DFT results

Within HSE06 hybrid DFT, an O vacancy with added H near the interface of Al2O3 on GaN(0001) (GaN(0001)/a-Al$_{2}$O$_{3}$, Ga face, interface 1, distance 0.8 Å into a-Al$_{2}$O$_{3}$) (remark: one site in one model; a lower structure may be missing; includes a wider rearrangement of the stack; not checked against measurements) is found to have a binding energy (positive if bound) relative to interstitial H 5.1 Å into the amorphous Al2O3 (Fermi level at mid-gap of GaN) of -0.55 eV.